DFT results

ZnCdSSe (P3m1), Sb_Se (next to 1 Cd and 3 Zn), 1 in every 8 substituted / r²SCAN (remark: doubtful: it includes the strain energy of another functional's geometry) / energy of substitution 2.4 eV
SnHfS2Se2 (Pm), 2D form, 1-layer slab / PBE+D3(BJ) (remark: doubtful) / work function Φ 5.9 eV
Ni4CoFe3 (Pm) / PBEsol / atomic volume 11 Å³/atom
SnSiC2 (R3m), (11-20) surface, 10.0 Å film / PBEsol / ⟨dNN⟩ 1.918 Å / slab thickness between the outermost nuclei 8.800 Å / closest atom–atom distance 1.809 Å
AlB2N3 (I-4m2), (100) surface, 5.4 Å film / PBEsol / calculated smallest valence-to-conduction band gap at the same k-point 2.841 eV
simple cubic germanium (Pm-3m), Sn_Ge, 1 in every 32 substituted / PBEsol / average DOS within approximately ±0.4 eV of the Fermi level 0.465 states/eV per atom
ZnCl2 (I-42d), (110) surface, 8.3 Å film / PBE / electron affinity 4.0 eV
magnesium silicon nitride(11-20) (P3m1), 7.7 Å slab / PBEsol / electron affinity 3.1 eV
WSSe (Cm), 2D form, 1-layer slab / HSE06@PBE / electron affinity 3.3 eV
InSc3Bi2Sb2Te12, 2D form / PBE (remark: doubtful) / electron affinity 5.1 eV
Zn5SeTe4(11-20) (R3m), 6.4 Å slab / PBE / calculated smallest valence-to-conduction band gap at the same k-point 2.078 eV
Sb6Se2Te7 (C2/m), 2D form, 2 ML / HSE06 / valence band maximum below the vacuum level 5.1 eV
Cu (Fm-3m), (110) surface, 8.9 Å film / r²SCAN / average DOS within approximately ±0.2 eV of the Fermi level 0.273 states/eV per atom
CrTiB (P-62m), Cl_B (next to 6 Cr and 3 Ti), doped with 11.1% chlorine / PBEsol / average DOS within approximately ±0.4 eV of the Fermi level 0.664 states/eV per atom / DOS spin polarization near EF -4.14 % / net magnetic moment of the simulation cell (spin only) 10.07 μ_B / largest atomic spin magnetic moment 1.422 μ_B
SnGe2Si3N8 (Pm), neutral Va_N (site 8 of 8), 28 atoms per supercell, pure elements as reference / PBEsol (remark: doubtful) / E_f 3.9 eV
silver indium telluride(11-20) (R3m), 8.8 Å slab / PBEsol / surface energy 0.2 J/m²
KCl, (110) film, about 11 Å thick, with Ag for the outermost K / PBE0@PBE / electron affinity 4.0 eV
AlCuAg (P3m1) / PBEsol / ΘD (elastic) 312.9 K
Ge4Si3C (P3m1) / GFN1-xTB (tight binding) / average DOS within approximately ±0.4 eV of the Fermi level 0.157 states/eV per atom
Ti2NCl (P-3m1), (10-10) surface, 7.9 Å film / PBE / average DOS within approximately ±0.2 eV of the Fermi level 0.576 states/eV per atom
magnesium chromite (I4_1/amd), neutral H_i, 28-site supercell / PBEsol / net magnetic moment of the simulation cell (spin only) 1 μ_B / largest atomic spin magnetic moment 3.134 μ_B
PdPtSbSn (P3m1) / RPBE / average DOS within approximately ±0.2 eV of the Fermi level 0.442 states/eV per atom / avg. Fermi velocity vF 7.106 10⁵ m/s
PtSnNbSe4S2, 2D form / LDA (remark: doubtful) / work function Φ 4.9 eV
PdNi2 (Immm), (010) surface, 8.8 Å film / PBEsol / ⟨dNN⟩ 2.472 Å / slab thickness between the outermost nuclei 7.145 Å / closest atom–atom distance 2.428 Å
NiFe (P2/m), (001) surface, 14.4 Å film / PBE / work function Φ 4.8 eV
Ge2CO2 (I-4m2), neutral Ge_C, 25 atoms per supercell, pure elements as reference / PBE+D3 (remark: doubtful: it includes the strain energy of another functional's geometry) / E_f 3.2 eV
delta-Pd2Al3 (P-3m1), Ni substituting for Pd, 1 in 12 / SevenNet-l3i5 (machine-learned potential) / energy of substitution 0.5 eV
AlGa2As2Sb (Cm), neutral Ga_i, 36 atoms per supercell, pure elements as reference / PBEsol+D3(BJ) (remark: doubtful: it includes the strain energy of another functional's geometry) / E_f 0.9 eV
Al6PAs4Sb (P3m1), S substituting for As (site 3 of 4), 1 in 16 / PBE (remark: doubtful) / energy of substitution 0.2 eV
Ta3HfC4 (Pm-3m), B_C (next to 6 Ta), 1 in every 16 substituted / PET-OMat-S (machine-learned potential) / energy of substitution -0.1 eV
MoWN2 (P-3m1) / LDA (remark: doubtful: it includes the strain energy of another functional's geometry) / ΔEf -0.9 eV atom⁻¹
PdPtSi2 (Pm) / AM05 / average DOS within approximately ±0.4 eV of the Fermi level 0.250 states/eV per atom